Computed values

DFT (PBE) predicts that monoclinic CGe₃Si₃Sn in Cm, No. 8 (uniaxial strain ε = -1.2% along [001]) has a distance from C to its farthest first-shell neighbor of 1.914 Å and an average lateral strain of 0.249 %.
rev-vdW-DF2 gives PbSiC2 in Pmm2 a distance from C to its farthest first-shell neighbor of 1.509 Å.
DFT (PBEsol) gives orthorhombic cobalt carbide (Co₃C) in Pnma, No. 62 (uniaxial strain ε = -1.2% along [100]) a distance from C to its farthest first-shell neighbor of 1.956 Å and an average lateral strain of 0.419 %.
DFT (PBE) predicts that monoclinic titanium tantalum niobium carbide (TiTa₂NbC₄) in P2/m, No. 10 (uniaxial strain ε = +0.8% along [010]) has a distance from C to its farthest first-shell neighbor of 2.239 Å and an average lateral strain of -0.171 %.
DFT (PBE) gives orthorhombic CGe₂Si₂Sn in Imm2, No. 44 (biaxial ε∥ = -2.4%, (010) plane) a distance from C to its farthest first-shell neighbor of 1.886 Å and a strain along the (010) plane normal of 1.200 %.
r2SCAN meta-GGA gives monoclinic C₂N₄Ti₃Zr₃ in Cm, No. 8 (uniaxial strain ε = +3% along [010]) a distance from C to its farthest first-shell neighbor of 2.320 Å and an average lateral strain of -0.645 %.
DFT (PBE) predicts that monoclinic C₂Ge₃ in Cm, No. 8 (biaxial ε∥ = -0.75%, (001) plane) has a distance from C to its farthest first-shell neighbor of 2.209 Å and a strain along the (001) plane normal of 0.629 %.
DFT (PBEsol) predicts that monoclinic CN₂VW₂ in Cm, No. 8 (biaxial ε∥ = +3%, (010) plane) has a distance from C to its farthest first-shell neighbor of 2.201 Å and a strain along the (010) plane normal of -1.405 %.
DFT (PBEsol) predicts that monoclinic C₆Si₅Sn in Pm, No. 6 (biaxial ε∥ = -1.5%, (001) plane) has a distance from C to its farthest first-shell neighbor of 2.125 Å.
DFT (PBE) gives orthorhombic BC₂N in P222₁, No. 17 (at a pressure of 6 GPa) a distance from C to its farthest first-shell neighbor of 1.570 Å and a dilatation ΔV/V of -1.541 %.
DFT (PBE) predicts that monoclinic CN₃Nb₄ in Pm, No. 6 (biaxial ε∥ = -0.5%, (100) plane) has a distance from C to its farthest first-shell neighbor of 2.549 Å and a strain along the (100) plane normal of 0.728 %.
r2SCAN meta-GGA gives Y2Re4SiGeC2 in Amm2 (at 12 GPa) a distance from C to its farthest first-shell neighbor of 1.921 Å and a dilatation ΔV/V of -4.866 %.